compound	space group	system	functional	remark	result
AlSrSi(0001) surface	P-6m2, No. 187	terminated by Sr over AlSi and, on the other side, terminated by AlSi over Sr	r2SCAN meta-GGA	-	mean surface energy 0.90 J/m²; mean tensile surface stress averaged over directions 1.1 N/m
GdO2(110) surface	C2/m, No. 12	terminated by O over Gd	r2SCAN meta-GGA	-	calculated gap at face 0.93 eV
Rh4Mg(101) surface	I4/m, No. 87	terminated by Mg over Rh	r2SCAN meta-GGA	-	work function 3.65 eV
aragonite-type strontium carbonate	-	Na dopant on a Sr site (NaSr)	r2SCAN with HSE06 band edges	further charges may be stable	emission width at 300 K (electron capture at charge 0) 0.70 eV